Q: What does DFT (PBEsol) give for Si6SnC5 (space group #157)?
A: The v_L (polycrystal) is 8.944 km s⁻¹, the polycrystalline transverse sound velocity is 5.409 km s⁻¹ and the Debye temperature from elastic constants is 766.0 K.